First-principles data

Li₂Mn(SO₄)F₂ (#2), element: Li by r2SCAN+U => mean binding energy of the Li 4.96 eV per atom, mean voltage for removing all the Li 4.96 V, swelling with the Li, against the emptied crystal 16.2 %, energy above rivals with all the Li removed 141 meV per atom, specific energy as a cathode for Li 1310 Wh/kg
LiCoVF₇ (#2), element: Li by r2SCAN+U => mean binding energy of the Li 5.11 eV per atom, mean voltage for removing all the Li 5.11 V, swelling with the Li, against the emptied crystal 0.5 %, energy above rivals with all the Li removed 63 meV per atom, mean voltage of taking out all its Li 5.11 V
LiTiF₄ (#88), element: Li by r2SCAN+U => mean binding energy of the Li 3.68 eV per atom, mean voltage for removing all the Li 3.68 V, swelling with the Li, against the emptied crystal 9.8 %, energy above rivals with all the Li removed 102 meV per atom
Li₂Co₂(SO₄)₃ (#82), element: Li by r2SCAN+U => mean binding energy of the Li 5.35 eV per atom, mean voltage for removing all the Li 5.35 V, swelling with the Li, against the emptied crystal 1.9 %, energy above rivals with all the Li removed 88 meV per atom, mean voltage of taking out all its Li 5.35 V
LiNiVF₇ (#20), element: Li by r2SCAN+U => mean binding energy of the Li 4.90 eV per atom, mean voltage for removing all the Li 4.90 V, swelling with the Li, against the emptied crystal 2.1 %, energy above rivals with all the Li removed 32 meV per atom, mean voltage of taking out all its Li 4.90 V
LiCr(CO₃)₂ (#148), element: Li by r2SCAN => mean binding energy of the Li 5.12 eV per atom, mean voltage for removing all the Li 5.12 V, swelling with the Li, against the emptied crystal -4.9 %, energy above rivals with all the Li removed 120 meV per atom, mean voltage of taking out all its Li 5.12 V
LiCo₂O₄ (#15), element: Li by r2SCAN+U => mean binding energy of the Li 5.06 eV per atom, mean voltage for removing all the Li 5.06 V, swelling with the Li, against the emptied crystal 3.1 %, energy above rivals with all the Li removed 227 meV per atom, mean voltage of taking out all its Li 5.06 V
LiCo(SO₄)₂ (#12), element: Li by r2SCAN+U => mean binding energy of the Li 5.90 eV per atom, mean voltage for removing all the Li 5.90 V, swelling with the Li, against the emptied crystal -3.1 %, energy above rivals with all the Li removed 78 meV per atom, mean voltage of taking out all its Li 5.90 V
LiCoVO₄ (#74), element: Li by r2SCAN => mean binding energy of the Li 3.64 eV per atom, mean voltage for removing all the Li 3.64 V, swelling with the Li, against the emptied crystal 25.1 %, energy above rivals with all the Li removed 56 meV per atom, mean voltage of taking out all its Li 3.64 V
LiMn2AsO6 (P1), element: Li by r2SCAN+U => mean binding energy of the Li 4.30 eV per atom, mean voltage for removing all the Li 4.30 V, swelling with the Li, against the emptied crystal 4.1 %, energy above rivals with all the Li removed 107 meV per atom, mean voltage of taking out all its Li 4.30 V
LiNiF₄ (#14), element: Li by r2SCAN+U => mean binding energy of the Li 6.99 eV per atom, mean voltage for removing all the Li 6.99 V, swelling with the Li, against the emptied crystal 4.7 %, energy above rivals with all the Li removed 69 meV per atom, mean voltage of taking out all its Li 6.99 V
LiFeSi₂O₆ pyroxene (#14), element: Li by r2SCAN+U => mean binding energy of the Li 5.18 eV per atom, mean voltage for removing all the Li 5.18 V, swelling with the Li, against the emptied crystal 4.3 %, energy above rivals with all the Li removed 153 meV per atom, mean voltage of taking out all its Li 5.18 V
LiV₂O₅ (#1), element: Li by r2SCAN+U => mean binding energy of the Li 3.60 eV per atom, mean voltage for removing all the Li 3.60 V, swelling with the Li, against the emptied crystal -2.1 %, energy above rivals with all the Li removed 12 meV per atom, mean voltage of taking out all its Li 3.60 V
LiFe(AsO₄)Cl (#11), element: Li by r2SCAN+U => mean binding energy of the Li 5.32 eV per atom, mean voltage for removing all the Li 5.32 V, swelling with the Li, against the emptied crystal 8.9 %, energy above rivals with all the Li removed 183 meV per atom, mean voltage of taking out all its Li 5.32 V
LiCoP₃O₉ (#19), element: Li by r2SCAN+U => mean binding energy of the Li 5.07 eV per atom, mean voltage for removing all the Li 5.07 V, swelling with the Li, against the emptied crystal 3.1 %, energy above rivals with all the Li removed 9 meV per atom, mean voltage of taking out all its Li 5.07 V
LiCrMo₂O₈ (#1), element: Li by r2SCAN+U => mean binding energy of the Li 4.76 eV per atom, mean voltage for removing all the Li 4.76 V, swelling with the Li, against the emptied crystal 3.6 %, energy above rivals with all the Li removed 95 meV per atom, mean voltage of taking out all its Li 4.76 V